Simulation summary

| Crystal | Symmetry | Method | Remark | Electron effective mass [electron masses] |
|---|---|---|---|---|
| SnPt2O6 | C2/m | r2SCAN+D3(BJ)-ATM | doubtful | 0.99 |
| ordered Mg0.4Hg0.2Zn0.4Se | I-4m2 | r2SCAN+SOC | - | 0.15 |